First-principles data

According to HSE06 on r2SCAN geometries, interstitial Ag in amorphous La₂Si₂O₇ (mean of per-cell minimum-energy sites) (remark: not checked against measurements; a learned potential made the glass) has a transition level above valence band (+2/+1) of 0.99 eV and a transition level above valence band (+1/-1) of 4.15 eV. At the rev-vdW-DF2 level, Si₃H₈* dissociating to SiH₃SiH₂SiH₂* + H* on Ni/Si-terminated NiSi(111) at 1.9 acac/nm² (1.54 nm² cell, acac: acetylacetonate) (remark: this method missed its lab check on clean surfaces' barriers; the clean surface's cell may differ in width; it binds differently on the clean surface) shows an energy of the transition state less that on the clean surface, both relative to the gas of 0.42 eV. According to RPBE//r2SCAN+rVV10, the reaction Mn* + Cl* + CH3SH(g) → Mn(SCH3)* + HCl(g) at a top Mn atom (originally bonded to 5 Cl) on MnCl₂(101̄4) facet (surface area of 1.58 nm² per cell) (remark: not checked against measurements) has a reaction energy of the ligand's uptake of 0.57 eV. According to HSE06, oxygen interstitial defect in amorphous In-Ga-Zn oxide of metal composition In:Ga:Zn = 2:1:3 (at a site where it rests at charge 0 as a peroxide ion, with O bonded to Zn at 2.01 Å, Ga at 2.13 Å, Zn at 2.39 Å, and O bonded to Zn at 1.98 Å, Zn at 2.09 Å, In at 2.50 Å) (remark: a learned potential made the glass; not checked against measurements, and a related check on crystals missed; a single hole may be bound too weakly; one site in one model) has a transition level below conduction band (0/-1) of 0.08 eV and a transition level above valence band (0/-1) of 2.03 eV. According to LAK on r2SCAN geometries, an O atom (bonded to 2 In and 2 Ga; 3.27 Å from the defect) at interstitial H (charge +1; as a hydroxyl; nearest metals Ga at 2.3 Å, Ga at 2.5 Å, In at 2.5 Å, Ga at 2.6 Å and Ga at 3.0 Å) in amorphous In-Ga oxide (In:Ga = 1:5) (remark: such values missed their lab check; a learned potential made the glass) has a quadrupole coupling C_Q of ¹⁷O of 3.61 MHz. According to PBE0-D3(BJ)/SMD//B3LYP-D4, the aqueous cleavage of the Si-O bond of Si(OSiH3)(CH3)2-OSiH3 (a cluster model of a low-k organosilicate) by HF with H3PO4 (3 further explicit waters, etchant at 1 mol/L, its parts already together, an alternative to the lowest path found, direct path with no adduct) (remark: this method missed its lab check) has a Gibbs energy barrier at 25 °C (largest rise from the reactants or any minimum reached first) of 91.1 kJ/mol. At the r²SCAN level, the (C_O + Sn_In) complex in c-In₂O₃ (charge 0, C1 symmetry, atom: the defect's C, with 1 Sn and 3 In as neighbours) shows an on-site force constant (stiffest axis, with all other atoms held) of 22.4 eV/Å², an on-site force constant (middle axis, with all other atoms held) of 14.5 eV/Å² and an on-site force constant (softest axis, with all other atoms held) of 8.16 eV/Å². At the PBEsol level, Cl diffusion in bulk W (remark: the same calculation in r2SCAN missed its lab check) shows an energy of the substitutional Cl above the most stable state of Cl there of 0.00 eV, an energy of the pair of substitutional Cl and a vacancy on W sites above the most stable state of Cl there of 1.98 eV and an energy of the Cl interstitial or interstitialcy above the most stable state of Cl there of 3.94 eV. At the HSE06 on r2SCAN geometries level, an O atom (bonded to 3 In; 1.73 Å from the defect) at an O vacancy holding two H (charge +2; as one H on metal and a hydroxyl; the missing O was bonded to 3 In; nearest metals In at 1.9 Å, In at 2.2 Å, In at 2.7 Å, In at 3.1 Å and In at 3.3 Å) in a-InZnO (In:Zn = 5:1) (remark: such values missed their lab check; a learned potential made the glass) shows a quadrupole coupling C_Q of ¹⁷O of 3.63 MHz. At the r2SCAN on r2SCAN+rVV10 geometries level, a surface Ir atom (bonded to 9 Ir, and to C and Co of the adsorbate; 0.1 Å above the adsorbate-free surface's top heavy atom) beside the adsorbed product of the step CCTBA → CO* + C11H10Co2O5* (CCTBA dissociates at its Co-C bond) on Ir(111) (clean surface) (surface coverage 0.98 nm⁻²) (remark: the product may have lower forms) shows a Bader charge of Ir (ground state) of -0.05 e and a Bader charge of Ir (with the core hole, counting its charge) of -0.19 e. According to transition-state theory on RPBE//r2SCAN+rVV10, the reaction O-H* + AlCl3 → O-AlCl2* + HCl (first ligand exchange) on hydroxylated monoclinic ZrO₂ (1̄11) with terminal OH, bridging OH and H₂O densities of 2.3, 2.3 and 2.3 nm⁻² respectively (in-plane supercell area of 1.33 nm²) (remark: r2SCAN+rVV10 missed its lab check on barriers; a higher saddle may lie on the way; other bonds change too) has a log10 of the rate constant of crossing the barrier in s⁻¹ (from the adsorbed state, 100 °C) of -0.6, a log10 of the rate constant of crossing the barrier in s⁻¹ (from the adsorbed state, 200 °C) of 2.2, a log10 of the rate constant of crossing the barrier in s⁻¹ (from the adsorbed state, 300 °C) of 4.0 and a log10 of the rate constant of crossing the barrier in s⁻¹ (from the adsorbed state, 400 °C) of 5.3. According to r²SCAN, a hydroxyl's O at interstitial H (charge +1) in non-crystalline In–Ga–Zn oxide with [In]:[Ga]:[Zn] = 1:1:2 (remark: such values missed their lab check; a learned potential made the glass; some sites include a lasting rearrangement of the glass) has a size of the quadrupole coupling C_Q of ¹⁷O (mean over 34 sites) of 5.50 MHz, a size of the quadrupole coupling C_Q of ¹⁷O (lowest of 34 sites) of 2.66 MHz, a size of the quadrupole coupling C_Q of ¹⁷O (highest of 34 sites) of 7.65 MHz, a scatter (1σ) of the size of the quadrupole coupling C_Q of ¹⁷O (over 34 sites) of 1.18 MHz and a size of the quadrupole coupling C_Q of ¹⁷O (mean over the 7 sites where it's bonded to 2 In and 1 Zn) of 5.37 MHz. At the rev-vdW-DF2//r2SCAN+rVV10 level, the ligand transfer F* + CH3COOH → CH3COO* + HF, which hands CH3COO to a top Hf atom (originally bonded to 5 F and 3 O) on fluorinated monoclinic HfO2(-111), with 18.3 F per nm² (1.31 nm² cell) (remark: not checked against measurements; other bonds change too; the ligand ends on another atom; the starting site has a lower form; the surface is metastable, as it has a lower form) shows a reaction energy (from the separated reactants to the separated products) of -0.49 eV. At the ωB97M-V/C-PCM//B3LYP-D4 level, the aqueous cleavage of the Si-Si bond of Si(OH)3-Si(SiH3)2GeH3 (a cluster model of SiGe) by F⁻ (3 further explicit waters, etchant at 1 mol/L, associative path) (remark: this method missed its lab check; the change with temperature is unreliable) shows a log10 of the Eyring rate per bond in s⁻¹ (80 °C, 1 mol/L of etchant) of 4.7. At the r²SCAN level, an O atom (bonded to 4 In; 3.45 Å from the defect) at an O vacancy (charge 0; the missing O was bonded to 3 In; nearest metals In at 1.6 Å, In at 2.2 Å, In at 2.6 Å, In at 2.8 Å and Ga at 3.0 Å) in amorphous In-Ga oxide (In:Ga = 3:1) (remark: not checked against measurements; a learned potential made the glass; with the core hole its sign may differ) shows an initial-state O 1s binding-energy shift (relative to its element's mean in the defect-free film) of 0.36 eV and an initial-state O 1s binding-energy shift (relative to the same atom without the defect) of 0.09 eV. At the HSE06 level, Ca on Al's site next to interstitial Cu in alpha-Al2O3 (space group R-3c) (charge +2, spin 1, about C1 symmetry, nucleus: Ca with 6 O at 2.05 to 2.33 Å, part of the defect, 3.88 Å from the atom with the most spin) (remark: the isotropic part lacks core polarization) shows a principal ⁴³Ca hyperfine value (smallest in size) of -0.02 MHz, a principal ⁴³Ca hyperfine value (middle in size) of -0.05 MHz and a principal ⁴³Ca hyperfine value (largest in size) of -0.99 MHz. At the r2SCAN on PBEsol geometries level, a random distribution of interstitial oxygen in cubic AlCo (space group Pm3̄m) (concentration of 6.1 per 100 lattice sites, magnetic moments initialized parallel) (remark: some moments ended antiparallel, which may not be the lowest order; the interstitials may not be on their most stable site; not fully relaxed; this functional tends to overestimate metals' moments) shows a mean size of an atom's magnetic moment of 0.19 μB and a largest size of an atom's magnetic moment of 1.20 μB. According to LAK on r2SCAN geometries, an O atom (bonded to 1 In, 1 Ga and 1 Zn; 3.38 Å from the defect) at interstitial H (charge -1; as a hydroxyl; nearest metals Ga at 2.5 Å, In at 2.7 Å, In at 2.8 Å, In at 3.2 Å and Ga at 3.2 Å) in amorphous In-Ga-Zn oxide (In:Ga:Zn = 1:4:1) (remark: such values missed their lab check; a learned potential made the glass; metals trap two of the electrons, and in HSE06 such forms are almost never as stable as charge +1) has a quadrupole coupling C_Q of ¹⁷O of 4.46 MHz. At the rev-vdW-DF2 level, NH₂ coadsorbed with EtCp on Ru(101̄5) (EtCp preadsorbed at 1.8 nm⁻²) (in-plane cell area 1.69 nm²) (remark: this method missed its lab check on clean surfaces) shows a formation energy (against NH3(g) and H2(g)) of -1.13 eV. At the ωB97M-V/SMD//B3LYP-D4 level, the reaction of OH⁻ with SiF₃-SiH₂CH₃ in water breaking the Si-Si bond (cluster model of carbon-doped Si) (3 additional explicit H₂O, etchant at 1 mol L⁻¹, associative reaction path) (remark: this method missed its lab check) shows an electronic energy of the first transition state relative to the separated reactants (Si-O forms and 2 H transfers) of -18.7 kJ/mol, an electronic energy of the first intermediate relative to the separated reactants (adduct) of -139.4 kJ/mol, an electronic energy of the second transition state relative to the separated reactants (Si-Si breaks) of -30.8 kJ/mol, an electronic energy of the second intermediate relative to the separated reactants (with the bond broken and a new group on the center) of -42.4 kJ/mol, an electronic energy of the third transition state relative to the separated reactants (2 H transfers) of -31.2 kJ/mol and an electronic energy of the product complex relative to the separated reactants of -254.2 kJ/mol. At the ωB97X-D3(BJ) level, the TS for the abstraction ReF₆ + CH₃ → ReF₅ + CH₃F in the gas phase (S = 1 pathway) shows a Re-F distance (breaking bond) of 1.87 Å, a Re-F Mayer bond order (breaking bond) of 0.91, a C-F distance (forming bond) of 2.37 Å and a C-F Mayer bond order (forming bond) of 0.09. At the r2SCAN on HSE06 geometries level, Be on Ga's site next to a vacancy of Ga in wurtzite GaN (space group P63mc) (charge -2, spin 1, about C1 symmetry, nucleus: Ga with 4 N at 1.92 to 1.97 Å, 1.92 Å from the atom with the most spin) shows a net spin on the atom (in its Voronoi cell) of -0.006 electrons. At the DD-PBE0 on r2SCAN geometries level, interstitial Nb in amorphous InGaZnO₄ (defect charge +5, ensemble average over cells) (remark: not checked against measurements; a learned potential made the glass; a saddle is unconfirmed; a lower path may be missing) shows a barrier to migrate 10 Å from its lowest site of 5.36 eV. According to harmonic transition-state theory on optB88-vdW//rev-vdW-DF2, the reaction Mo(C6H6)(CO)3* + O* → Mo(cyclo[CCHCHCHCHCH])(CO)3* + OH* on Mo(110) (remark: the same calculation in rev-vdW-DF2 missed its lab check on barriers; an adsorbate's ring lies on the surface, and has nearly left its metal) has a log10 of the backward rate constant in s⁻¹ (300 °C, per site at unit coverages) of 0.3.